[detailed balance with unit sticking on rev-vdW-DF2] AlH3(N(CH3)3) surface species on Al-terminated NiAl(100) (remark: this method missed its lab check on binding energies): log10 of the desorption rate constant in s⁻¹ at 200 °C = -11.0, log10 of the desorption rate constant in s⁻¹ at 300 °C = -6.0, log10 of the desorption rate constant in s⁻¹ at 400 °C = -2.5
[detailed balance with unit sticking on r2SCAN+rVV10//rev-vdW-DF2] CH3C(O)CHCCH2 adsorbed on the Al/Ru termination of RuAl(110) (remark: the same calculation in rev-vdW-DF2 missed its lab check on binding energies; the slab's lower magnetic state isn't used): log10 of the desorption rate constant in s⁻¹ at 200 °C = -19.1, log10 of the desorption rate constant in s⁻¹ at 300 °C = -12.4, log10 of the desorption rate constant in s⁻¹ at 400 °C = -7.7